DFT results

[PBEsol] WAu4 (I4/mmm) (remark: doubtful): DOS within ~0.2 eV of EF = 0.493 states/eV per atom
[optB88-vdW] PtPdSi₂ (No. 11), biaxially strained by +3.6% in the (010) plane, cell otherwise fixed: DOS within ~0.2 eV of EF = 0.286 states/eV per atom, ΔE vs. the undeformed cell = 37.47 meV per atom, mean in-plane normal stress in the tension-positive convention = 9.695 GPa
[PBEsol] NbAl₆ (No. 12), uniaxially strained by +1.6% along [001], zero transverse strain: DOS within ~0.2 eV of EF = 0.482 states/eV per atom, ΔE vs. the undeformed cell = 2.476 meV per atom, uniaxial stress (+ tensile, − compressive) = 3.042 GPa
[OFR2] Hf₃Ta₃Si₄ (No. 38): DOS within ~0.2 eV of EF = 0.297 states/eV per atom
[HSE06] Mn₅PtPdNi₃ (No. 38): DOS within ~0.2 eV of EF = 0.194 states/eV per atom, spin polarization near the Fermi level = 26.25 %, largest on-site spin moment = 4.149 μ_B
[HSE06] Al₂GeO (No. 122): DOS within ~0.2 eV of EF = 0.031 states/eV per atom
[HSE06] Ba₂Cu₂AsSbF₂ (No. 99), biaxially strained by +2.4% in the (001) plane, cell otherwise fixed: DOS within ~0.2 eV of EF = 0.257 states/eV per atom
[PBEsol] NdNiBi (F-43m): DOS within ~0.2 eV of EF = 2.774 states/eV per atom, mean Fermi speed = 0.470 10⁵ m/s, spin polarization near the Fermi level = 96.18 %, largest on-site spin moment = 3.106 μ_B
[r2SCAN+SOC] TiSi (No. 221): DOS within ~0.2 eV of EF = 1.414 states/eV per atom
[rev-vdW-DF2] Ge₂Ga₂S₅ (No. 164): DOS within ~0.2 eV of EF = 0.102 states/eV per atom
[LDA] CaMnAl6 (P4/mmm): DOS within ~0.2 eV of EF = 0.520 states/eV per atom, VRH shear modulus G = 37.31 GPa, E_Hill = 96.26 GPa, elastic modulus C11 = 104.4 GPa, elastic modulus C12 = 56.14 GPa, elastic modulus C13 = 64.16 GPa
[PBEsol] BaYGe₂ (No. 63): DOS within ~0.2 eV of EF = 0.743 states/eV per atom
[SCAN] Zr₃SSe₃Te₂ (No. 156): DOS within ~0.2 eV of EF = 0.194 states/eV per atom
[PBEsol] Ir3PtCu (R3m), at 2.5 GPa: DOS within ~0.2 eV of EF = 1.106 states/eV per atom
[r2SCAN] Hf₄Mo (No. 166), lattice parameters set to Ta₄Mo values: DOS within ~0.2 eV of EF = 0.783 states/eV per atom, VRH shear modulus G = 71.24 GPa, E_Hill = 192.2 GPa, elastic modulus C11 = 302.7 GPa, elastic modulus C12 = 163.6 GPa, elastic modulus C13 = 155.9 GPa
[HISS] Sc₅Cu₄Al (No. 123), [100] axis strained uniaxially by +4.5%: DOS within ~0.2 eV of EF = 0.496 states/eV per atom